DFT results

Calculations on TaNb₇N₈ in #42 (-3% uniaxial strain along [001], other dimensions held) with PBEsol yield an energy relative to the unstrained cell of 19.61 meV/atom and a uniaxial stress, positive in tension of -20.06 GPa.